First-principles data

crystal, space group, system, functional, remark, "equilibrium activation enthalpy of vacancy-assisted diffusion, with its most stable site as the zero of energy [eV]"
W, Im-3m, dissolved Si, r2SCAN meta-GGA, this method missed its lab check on differences between solutes, 5.23